First-principles data

MACE-MPA-0 (machine-learned potential) run on ErS (Fm-3m) (remark: not the ground state; without LO-TO splitting) finished: highest Γ-point phonon frequency = 242 cm⁻¹
PBE+D3(BJ) run on copper selenide CuSe3 (P4/mmm) (remark: without LO-TO splitting) finished: highest Γ-point phonon frequency = 290 cm⁻¹